Simulation summary

Calculations on PH3 on clean Ir(111) (associative (non-dissociative) adsorption at 0.98 nm⁻²) with vdW-DF2 (remark: at best metastable, as a reacted form is lower in r2SCAN+rVV10) yield a shortest adsorbate–surface P–Ir distance of 2.29 Å.